## Cu4NdP2 (Pnnm, orthorhombic)
r²SCAN results
5d orbital population per Nd atom (occupied states): 2.5
occupied Nd 5d band center relative to the Fermi level: -3.53 eV
3d orbital population per Cu atom (occupied states): 9.7
occupied Cu 3d band center relative to the Fermi level: -3.49 eV
3p orbital population per P atom (occupied states): 4.1
occupied P 3p band center relative to the Fermi level: -4.36 eV